{"compound": "InKPo", "space_group": "P2_1/m, #11", "method": "vdW-DF", "remark": "doubtful: it includes the strain energy of another functional's geometry", "ΔHf [eV per atom]": -0.65}
{"compound": "Ca8Te3SeH8", "space_group": "C2/m, #12", "method": "AM05", "remark": "doubtful: it includes the strain energy of another functional's geometry", "ΔHf [eV per atom]": -1.09}
{"compound": "Y4C2SeS", "space_group": "R3m, #160", "method": "DFT-r2SCAN", "ΔHf [eV per atom]": -1.45}
{"compound": "ZrTeHI", "space_group": "R3m, #160", "method": "rev-vdW-DF2", "ΔHf [eV per atom]": -1.02}
{"compound": "Ni3Ba", "space_group": "R-3m, #166", "method": "AM05", "remark": "doubtful: it includes the strain energy of another functional's geometry", "ΔHf [eV per atom]": 0.09}
{"compound": "CsKIn2O2", "space_group": "Cm", "method": "WC", "remark": "doubtful: it includes the strain energy of another functional's geometry", "ΔHf [eV per atom]": -1.10}
{"compound": "Ca3SiN3", "space_group": "R-3, #148", "method": "PBEsol+D3(BJ)", "remark": "doubtful: it includes the strain energy of another functional's geometry", "ΔHf [eV per atom]": -1.53}
{"compound": "Nb2KCsO6", "space_group": "Amm2, #38", "method": "DFT (LDA)", "remark": "doubtful: it includes the strain energy of another functional's geometry", "ΔHf [eV per atom]": -2.78}
{"compound": "NiRuHfSi2", "space_group": "Cccm, #66", "method": "DFT-r2SCAN", "ΔHf [eV per atom]": -0.76}
{"compound": "ReFe2Si", "space_group": "Fm-3m", "method": "DFT-r2SCAN", "ΔHf [eV per atom]": 0.10}
{"compound": "Nb3S5Se", "space_group": "P3m1", "method": "r2SCAN+D3(BJ)", "ΔHf [eV per atom]": -1.22}
{"compound": "Pd4AuSc", "space_group": "F-43m, #216", "method": "DFT-PBEsol", "ΔHf [eV per atom]": -0.47}
{"compound": "NbMn2S4", "space_group": "C2/m, #12", "method": "TM", "remark": "doubtful: it includes the strain energy of another functional's geometry", "ΔHf [eV per atom]": -0.81}
{"compound": "RuTeCl", "space_group": "P-1", "system": "P-1 order with 62% unlike pairs", "method": "optB88-vdW", "remark": "doubtful: it includes the strain energy of another functional's geometry", "ΔHf [eV per atom]": -0.28}
{"compound": "BiSc5", "space_group": "Cmmm, #65", "method": "DFT-r2SCAN", "ΔHf [eV per atom]": -0.26}
{"compound": "Au8Mg", "space_group": "I4/mmm, #139", "method": "DFT-PBEsol", "ΔHf [eV per atom]": -0.19}
{"compound": "Sn4Y6CdMg", "space_group": "P4/mmm, #123", "method": "DFT-HSE06", "ΔHf [eV per atom]": -0.57}
{"compound": "CBrAs", "space_group": "R3m, #160", "method": "rVV10", "ΔHf [eV per atom]": 0.87}
{"compound": "RbCsI2O6", "space_group": "Pm, #6", "method": "DFT-HSE06", "ΔHf [eV per atom]": -0.95}
{"compound": "TiNi6Si", "space_group": "P4/mmm", "method": "rMS-RPBEl", "ΔHf [eV per atom]": -0.48}
{"compound": "Ag3Ni", "space_group": "P4/nmm, #129", "method": "MS2", "remark": "doubtful: it includes the strain energy of another functional's geometry", "ΔHf [eV per atom]": 0.09}
{"compound": "Zn2Mg2Sr", "space_group": "I4/mmm, #139", "method": "PET-OMat-S (machine-learned potential)", "ΔHf [eV per atom]": -0.19}
{"compound": "SnAu2Sb", "space_group": "P-6m2, #187", "method": "AM05", "ΔHf [eV per atom]": -0.14}
{"compound": "MgZnPbSnTe4", "space_group": "P2/m", "method": "DFT-PBEsol", "ΔHf [eV per atom]": -0.38}
{"compound": "dihafnium selenide (Hf2Se)", "space_group": "P6_3/mmc, #194", "method": "DFT-HSE06", "ΔHf [eV per atom]": -0.96}
{"compound": "NbGeO4", "space_group": "Cmmm, #65", "method": "DFT-PBEsol", "ΔHf [eV per atom]": -2.23}
{"compound": "SnAgEr", "space_group": "P-62m, #189", "method": "DFT-PBEsol", "ΔHf [eV per atom]": -0.61}
{"compound": "In2Lu6N", "space_group": "Fm-3m, #225", "method": "DFT-HSE06", "remark": "doubtful: it includes the strain energy of another functional's geometry", "ΔHf [eV per atom]": -0.66}
{"compound": "Nb3V3Fe2", "space_group": "Fmmm", "system": "Fmmm order with 50% unlike pairs", "method": "DFT-r2SCAN", "ΔHf [eV per atom]": 0.11}
{"compound": "Cd2Zn3STe4", "space_group": "R3m", "method": "PET-MAD-S 1.6 (machine-learned potential)", "ΔHf [eV per atom]": -0.59}
{"compound": "AuNaRbBr4", "space_group": "Pmmm, #47", "method": "DFT-r2SCAN", "ΔHf [eV per atom]": -1.24}
{"compound": "Sn3GeTe4", "space_group": "P2/c, #13", "method": "MACE-MPA-0 (machine-learned potential)", "ΔHf [eV per atom]": -0.25}